Formula & Method & Remark & Thermodynamic threshold energy at 0 K [eV] \\
\hline
reaction NbOCl(g) + e⁻ → NbO(g) + Cl⁻(g) & ωB97M-V//ωB97X-D3(BJ) & not checked against measurements & 0.98 \\